- the gas-phase protolysis PtCl2(CO)2 + H2O2 → Pt(OOH)Cl(CO)2 + HCl: ωB97X-D3(BJ) newly formed Pt–O bond distance in product 1 1.96 Å, MBO of the newly formed Pt–O bond in product 1 0.76, Hirshfeld atomic charge of platinum in product 1 0.36 e, length of the newly formed H–Cl bond in the second product 1.28 Å, Mayer bond order of the new H-Cl bond in the second product 0.99